Computed values

Formula & Space group & Functional & Result \\
\hline
RbBaYWO₆ & P4₂/mmc & DFT (r2SCAN) & lattice contribution to the thermal conductivity at 300 K, maximized over direction (Boltzmann equation, r2SCAN functional) 4.13 W/mK \\
CaGa₂O₄ & Pna2₁ & r2SCANh & formation energy -2.5 eV/atom \\